La2BC (C2/m); r²SCAN; shear modulus: 18 GPa; Young's modulus: 48 GPa
trigonal Au$_3$LuO$_6$ (P-3m1, no. 164); r²SCAN; formation energy: -1.04 eV per atom
orthorhombic Cl$_2$La$_2$O$_4$Re (Cmmm, no. 65), (100) slab; r2SCAN+rVV10; surface energy: 0.41 J/m²
rhombohedral double perovskite Ba$_2$BiO$_6$Ta; HSEsol; formation energy: -2.66 eV per atom
trigonal BaCsHf$_6$N$_9$ (P312, no. 149); r²SCAN; density: 9.42 g/cm³; energy above competing phases: -8 meV/atom; cohesive energy: 6.61 eV/atom
monoclinic GaRbSe$_2$ (C2/c, no. 15); r2SCAN+rVV10, without spin-orbit coupling, at 300 K; density-of-states mass of the electrons: 3.40 mₑ; density-of-states mass of the holes: 1.96 mₑ
orthorhombic ordered CdTe$_{0.5}$Se$_{0.5}$ (Pna2$_1$, no. 33); HSE06; theoretical least direct gap: 1.50 eV; theoretical band gap with spin-orbit coupling: 1.28 eV; density: 5.59 g/cm³; energy above competing phases: 9 meV/atom
rhombohedral C$_2$Sn$_2$TaTi$_2$ (R-3m, no. 166); r²SCAN; magnetic moment: 0.00 μB per atom
Cs4Li2MgHfAs4 (I-42m); optB86b-vdW; formation energy: -0.75 eV per atom
triclinic GaO$_8$Ti$_3$ (P-1, no. 2); r2SCAN+U; formation energy: -2.83 eV per atom
TiMnFe2Ni4Sb4 (P-42m), (111) surface; r²SCAN; surface energy: 1.43 J/m²
Mg2CdS3 (P3m1), (11-20) surface; r²SCAN; surface energy: 0.69 J/m²
HgGa4As4S (R3m); HSE06; formation energy: -0.43 eV per atom
Cd7InP16 (P1), no spin; r2SCANh; density: 4.13 g/cm³
monoclinic Cu$_2$Ga$_2$MoO$_{16}$W$_3$ (Pc, no. 7); HSE06; formation energy: -1.80 eV per atom
monoclinic CdGe$_3$Li$_6$S$_4$Se$_4$Te$_2$ (Pc, no. 7); r²SCAN; formation energy: -0.91 eV per atom